With r²SCAN, we obtain for Pt$_4$Si$_3$Ge (space group Pm, no. 6) (remark: without LO-TO splitting) a maximum zone-center phonon frequency (no LO-TO splitting) of 402 1/cm.
With vdW-DF2, we obtain for GaAl$_2$B$_2$Sb$_5$ (space group R3m, no. 160) a softest optical mode frequency at q = 0 (negative if unstable) of 36.77 1/cm.
Calculations on Zn$_4$STe$_3$ (space group I$\bar{4}$2m, no. 121) with PBEsol yield a volume of 25.5 Å^3/atom.
With PBEsol, we obtain for AgInSTe (space group I212121) an arithmetic mean of the Voigt and Reuss shear moduli of 14.31 GPa, an isotropic Young's modulus in the Voigt–Reuss–Hill (VRH) scheme of 39.19 GPa, a frequency of the highest optical mode at Γ in the computed cell of 282.1 1/cm, a Poisson's ratio ν$_H$ in the Hill approximation of 0.370, an isotropic aggregate V$_P$ of 3.495 km s⁻¹ and a v$_t$ (polycrystal) of 1.589 km s⁻¹.